Computed values

Calculations on BaAuSb (10-12) in P63/mmc with r2SCAN yield a work function of 3.3 eV. With r2SCAN, we obtain for Zr2TiSi2 (221) in P4/mbm a work function of 3.9 eV. With PBEsol, we obtain for Ti5Ge4 (010) in Pnma a work function of 4.9 eV. With r2SCAN, we obtain for the (210) surface of CoFeN in P4mm a work function of 4.1 eV. With r2SCAN, we obtain for V2Pd2N (0001) in R-3m a work function of 4.2 eV. With r2SCAN, we obtain for Mn3NiGe3 (100) in Pnma a work function of 4.7 eV. With PBEsol, we obtain for the (010) surface of NaBa2Y3Ag3Te9 in Cmcm a work function of 3.3 eV. With r2SCAN, we obtain for NiPd3 (02-21) in P-3m1 a work function of 5.0 eV. Calculations on Sc2Mg3Pb3 (11-22) in P63/mcm with r2SCAN yield a work function of 4.1 eV. Calculations on La10C2O3N5 (001) in C2/m with r²SCAN+rVV10 yield a work function of 2.6 eV. With r2SCAN, we obtain for Ca2NiCu2 (010) in Cmcm (no spin) a work function of 2.6 eV. Calculations on Hf2ZrNi2 (20-3) in C2/m (no spin) with r2SCAN yield a work function of 3.4 eV. With r²SCAN+rVV10, we obtain for KW4N5 (001) in P4/mmm a work function of 1.3 eV. With r²SCAN+rVV10, we obtain for CoZn3 (0001) in P63/mmc a work function of 4.6 eV. With r2SCAN, we obtain for Ba3GeO (10-14) in R-3 a work function of 2.3 eV. Calculations on the (010) surface of WAl3 in C2/m with r2SCAN yield a work function of 3.7 eV. Calculations on the (4-3-11) surface of Lu6MgPt7 in R-3 with r2SCAN yield a work function of 3.4 eV. Calculations on Ti9Au2Si2C4N2 (0001) in R-3m with r2SCAN yield a work function of 3.7 eV. With r2SCAN, we obtain for Ir5Ge3 (041) in Pbam a work function of 5.0 eV. With r2SCAN, we obtain for the (01-12) surface of YHf2N3 in P-3m1 a work function of 1.8 eV. With r2SCAN, we obtain for Hf2WSi2 (211) in P4/mbm a work function of 4.2 eV. With r2SCAN, we obtain for Zr2WRe3 (01-12) in R-3m a work function of 4.1 eV. With r²SCAN+rVV10, we obtain for cubic ZrC (100) a work function of 4.2 eV. Measurements on ZrC (Fm-3m) find a work function of 3.8 eV. Calculations on VN (10-10) in P63/mmc with r2SCAN yield a work function of 3.6 eV. In experiments on VN (Fm-3m), the work function is 3.56 eV. Calculations on the (001) surface of Fe2MnSi in P42/mmc with r2SCAN yield a work function of 3.6 eV. Calculations on β-NbPd3 (011) in Pmmn with r2SCAN yield a work function of 4.7 eV. With r2SCAN, we obtain for the (111) surface of TiRe in Pm-3m a work function of 4.1 eV. With r2SCAN, we obtain for Mn2Co3Ga (11-20) in P-3m1 a work function of 4.5 eV. With r²SCAN+U+rVV10, we obtain for a (100)-oriented surface of Cu9O8(O2) in P-1 a work function of 6.7 eV. With r²SCAN+U+rVV10, we obtain for the (001) surface of Cu5O4Cl in P21/m a work function of 5.8 eV. Calculations on the (01-12) surface of Sc2TiTa2N5 in R-3m with r2SCAN yield a work function of 3.2 eV. Calculations on Co2Rh (20-1) in C2/m with r2SCAN yield a work function of 4.8 eV.